{"compound": "Co", "space_group": "Fm-3m", "system": "adsorbed atomic N on the (111) surface, unreconstructed, with the B step (close-packed, with a triangular microfacet), on the vicinal (332) surface with terraces 11.3 Å wide, one N per 7.3 Å of step, with N at the step, in an fcc hollow, bonded to 2 Co of the step's edge and 1 Co of the terrace", "method": "DFT (PBEsol)", "remark": "not checked against measurements; on a coarse k-mesh; may be a saddle", "E − E(most stable step site) [eV]": 0.20}